Calculated properties

DFT (PBEsol) gives CuAg3Au3In3 (space group P3m1) (on the lattice of CuNi3Au3In3) a mean distance to the closest neighbouring atom of 2.549 angstrom and a mean bond length between the Ag site and its 11 nearest neighbours of 2.734 angstrom.
r2SCAN meta-GGA gives MgPbSnSe3 (space group P3m1) (on the lattice of MgPbSnS3) a mean distance to the closest neighbouring atom of 2.792 angstrom and a mean bond length between the Se site and its 6 nearest neighbours of 2.848 angstrom.
r2SCAN meta-GGA gives BaTiP2 (space group Cmcm) (on the lattice of BaTiAs2) a mean distance to the closest neighbouring atom of 2.619 angstrom and an average first-shell bond length around the P site of 2.499 angstrom.
r2SCAN meta-GGA gives MgAuSb (space group F-43m) (+2% biaxial strain in the (001) plane, other dimensions held) a mean distance to the closest neighbouring atom of 2.840 angstrom, a min. Au–1NN distance of 2.840 angstrom and a distance from gold to the furthest atom in its first coordination sphere of 2.840 angstrom.
r2SCAN meta-GGA gives Y2Ni2Zn (space group Immm) (+1.5% shear strain between [100] and [010]) a mean distance to the closest neighbouring atom of 2.614 angstrom, a min. Y–1NN distance of 2.806 angstrom and a distance from yttrium to the furthest atom in its first coordination sphere of 3.514 angstrom.
r2SCAN meta-GGA gives Si2CGe (space group Cm) (+1.5% biaxial strain in the (001) plane, other dimensions held) a mean distance to the closest neighbouring atom of 2.079 angstrom, a min. Si–1NN distance of 1.879 angstrom and a distance from silicon to the furthest atom in its first coordination sphere of 2.337 angstrom.
DFT (PBEsol) predicts that FeZn5 (space group Cmmm) (on the lattice of FeNi5) has a mean distance to the closest neighbouring atom of 2.441 angstrom and a mean bond length between the Zn site and its 12 nearest neighbours of 2.460 angstrom.
DFT (PBEsol) gives Cr3Al2C2 (space group Cmmm) (on the lattice of Cr3Al2B2) a mean distance to the closest neighbouring atom of 2.122 angstrom and a mean bond length between the C site and its 2 nearest neighbours of 1.771 angstrom.
rev-vdW-DF2 predicts that C2F6Se (space group P2_1/m) (on the lattice of C2F6S) has a mean distance to the closest neighbouring atom of 1.558 angstrom and a mean bond length between the Se site and its 4 nearest neighbours of 1.769 angstrom.
rev-vdW-DF2 gives BiBr3 (space group P21/c) (+1% uniaxial strain along [010], other dimensions held) a mean distance to the closest neighbouring atom of 2.894 angstrom, a min. Bi–1NN distance of 2.892 angstrom and a distance from bismuth to the furthest atom in its first coordination sphere of 2.900 angstrom.
r2SCAN meta-GGA predicts that AgLi2AsTe4 (space group I-42m) (on the lattice of AgCu2AsTe4) has a mean distance to the closest neighbouring atom of 2.603 angstrom and a mean bond length between the Li site and its 4 nearest neighbours of 2.600 angstrom.
r2SCAN+D3(BJ) gives C5H4N2Se2 (space group P2_1/m) (+2% biaxial strain in the (010) plane, other dimensions held) a mean distance to the closest neighbouring atom of 1.260 angstrom, a min. H–1NN distance of 1.025 angstrom and a distance from hydrogen to the furthest atom in its first coordination sphere of 1.085 angstrom.
r2SCAN meta-GGA gives FeAg3F7 (space group Cmmm) (+1.8% shear strain between [100] and [001]) a mean distance to the closest neighbouring atom of 2.068 angstrom, a min. Fe–1NN distance of 1.920 angstrom and a distance from iron to the furthest atom in its first coordination sphere of 1.951 angstrom.
HSE06 hybrid DFT gives Na3Ba3Sb2Bi (space group P-62m) (+3.6% shear strain between [11-20] and [0001]) a mean distance to the closest neighbouring atom of 3.362 angstrom, a min. Bi–1NN distance of 3.225 angstrom and a distance from bismuth to the furthest atom in its first coordination sphere of 3.602 angstrom.
r2SCAN meta-GGA gives VCu (space group P4/mmm) (on the lattice of VRh) a mean distance to the closest neighbouring atom of 2.645 angstrom and a mean bond length between the Cu site and its 12 nearest neighbours of 2.671 angstrom.
r2SCAN meta-GGA gives Co4AsP3Se4 (space group Cm) (on the lattice of Co4AsP3S4) a mean distance to the closest neighbouring atom of 2.209 angstrom and a mean bond length between the Se site and its 4 nearest neighbours of 2.293 angstrom.
HSE06 hybrid DFT predicts that monoclinic aluminium niobate (space group C2/m) (+4.5% shear strain between [100] and [010]) has a mean distance to the closest neighbouring atom of 1.854 angstrom, a min. Nb–1NN distance of 1.780 angstrom and a distance from niobium to the furthest atom in its first coordination sphere of 2.304 angstrom.
r2SCAN meta-GGA predicts that Ag5Pd3 (space group Amm2) (on the lattice of Ag5Cu3) has a mean distance to the closest neighbouring atom of 2.716 angstrom and an average first-shell bond length around the Pd site of 2.760 angstrom.
r2SCAN meta-GGA gives Al2BiO5 (space group C2/c) (on the lattice of In2BiO5) a mean distance to the closest neighbouring atom of 2.029 angstrom and a mean bond length between the Al site and its 6 nearest neighbours of 2.118 angstrom.
DFT (PBEsol) predicts that Ag2PtF6 (space group P-3m1) (on the lattice of K2PtF6) has a mean distance to the closest neighbouring atom of 2.082 angstrom and a mean bond length between the Ag site and its 12 nearest neighbours of 2.873 angstrom.
HSE06 hybrid DFT predicts that SbGaO2Se (space group P4mm) (+1.5% biaxial strain in the (001) plane, other dimensions held) has a mean distance to the closest neighbouring atom of 2.149 angstrom, a min. Ga–1NN distance of 2.037 angstrom and a distance from gallium to the furthest atom in its first coordination sphere of 2.037 angstrom.
r2SCAN+D3(BJ) gives SnIn6Te10 (space group R-3m) (on the lattice of SnSb6Te10) a mean distance to the closest neighbouring atom of 2.956 angstrom and a mean bond length between the In site and its 6 nearest neighbours of 3.037 angstrom.
HSE06 hybrid DFT predicts that Sr4ZnCdSi4O2S12 (space group P-4) (+3% uniaxial strain along [100], other dimensions held) has a mean distance to the closest neighbouring atom of 2.189 angstrom, a min. Si–1NN distance of 1.672 angstrom and a distance from silicon to the furthest atom in its first coordination sphere of 1.674 angstrom.
r2SCAN+rVV10 gives Sc2SeTe2 (space group R-3m) (+2.4% biaxial strain in the (0001) plane, other dimensions held) a mean distance to the closest neighbouring atom of 2.850 angstrom, a min. Sc–1NN distance of 2.836 angstrom and a distance from scandium to the furthest atom in its first coordination sphere of 2.904 angstrom.
r2SCAN meta-GGA gives Ru3NiGa4 (space group R-3m) (on the lattice of Ru3PtGa4) a mean distance to the closest neighbouring atom of 2.575 angstrom and a mean bond length between the Ni site and its 14 nearest neighbours of 2.766 angstrom.
DFT (PBEsol) predicts that copper indium oxide (space group C2) (on the lattice of CuGaO2) has a mean distance to the closest neighbouring atom of 1.960 angstrom and a mean bond length between the In site and its 4 nearest neighbours of 2.051 angstrom.
r2SCAN+D3(BJ) predicts that MgCu2F12 (space group P-4m2) (on the lattice of MgAu2F12) has a mean distance to the closest neighbouring atom of 1.821 angstrom and a mean bond length between the Cu site and its 6 nearest neighbours of 1.793 angstrom.
HSE06+D3 predicts that C8H6Se2 (space group P2_1/c) (on the lattice of C8H6S2) has a mean distance to the closest neighbouring atom of 1.213 angstrom and a mean bond length between the Se site and its 2 nearest neighbours of 1.858 angstrom.
r2SCAN meta-GGA predicts that Cd7S2Se2Te3 (space group R3m) (on the lattice of Hg7S2Se2Te3) has a mean distance to the closest neighbouring atom of 2.675 angstrom and a mean bond length between the Cd site and its 4 nearest neighbours of 2.728 angstrom.
r2SCAN meta-GGA predicts that ZrV2C (space group Cmcm) (on the lattice of TaV2C) has a mean distance to the closest neighbouring atom of 2.230 angstrom and a mean bond length between the Zr site and its 15 nearest neighbours of 2.777 angstrom.
r2SCAN+D3(BJ) predicts that 3R-tantalum carbosulfide (space group R-3m) (+3% biaxial strain in the (0001) plane, other dimensions held) has a mean distance to the closest neighbouring atom of 2.359 angstrom, a min. C–1NN distance of 2.266 angstrom and a distance from carbon to the furthest atom in its first coordination sphere of 2.266 angstrom.
DFT (PBEsol) predicts that CuCrO2 (space group P63/mmc) (spins up-up-down-down) has a mean distance to the closest neighbouring atom of 1.870 angstrom.